{"compound": "Al substituting for Ni at the coincidence interface of NiAl(110) with N-terminated wurtzite AlN(000-1)", "system": "antisite on the most compressed Ni site, 1 antisite per 0.93 nm², 8:11 surface-cell match, 12.4° rotation, AlN strained 3.7% and -2.7%", "method": "r²SCAN", "remark": "not checked against measurements; an idealized interface, with no sites tried inside the AlN; the antisite atom relaxes over 1 Å off that site", "segregation energy relative to a substitutional site in bulk NiAl (negative = favorable segregation) [eV]": -1.69}
{"compound": "substitutional Ru at the Al site of the Σ5 (210)[001] symmetric tilt grain boundary in CsCl-type NiAl", "system": "0.73 nm² per solute atom", "method": "GGA-PBEsol", "remark": "not checked against measurements", "solute segregation energy to the energetically preferred site from a substitutional site in bulk NiAl (negative if bound) [eV]": -1.08}